Simulation summary

r2SCAN gives AsGa4InSb4 (space group Imm2) a calculated smallest direct gap of 0.334 eV. r2SCAN+D3(BJ)-ATM gives Bi2O12S3 (space group C2/c) a formation energy of -1.51 eV/atom. Experiment gives Bi2O12S3 (phase not stated) a formation enthalpy of -2544.3 kJ/mol (298 K). r2SCAN+rVV10 gives MnNi2 (001) (space group I41/amd) (10.8-Å-thick slab) a density of states within about 0.2 eV of the Fermi level of 0.659 states/eV per atom and a largest spin moment on one atom of 4.022 μB. r2SCAN predicts that Zr2PdAl (space group P4/mmm) has a density of states within about 0.4 eV of the Fermi level of 0.722 states/eV per atom.